Computed values

r²SCAN ΔSCF on r²SCAN+rVV10 geometries run on adsorbate-free Pd(111), surface Pd atom (bonded to 9 Pd, and to C and Mo of the adsorbate; level with the adsorbate-free surface's top heavy atom; one of 2 alike) beside reacted Mo(CO)6 (split into C5MoO5 (on Pd) and CO (on Pd)), adsorbed at an areal density of 0.95/nm² (remark: its lab check passed, but had no case like this; other products may be lower) finished: core-level Pd 3d5/2 binding energy (from the Fermi level, calibrated to one measured line) = 335.63 eV, core-level Pd 3d5/2 binding-energy shift (relative to the substrate's own line) = 0.54 eV, initial-state part of the Pd 3d5/2 shift (relative to the substrate's own line) = 0.34 eV, final-state (screening) part of the Pd 3d5/2 shift (relative to the substrate's own line) = 0.20 eV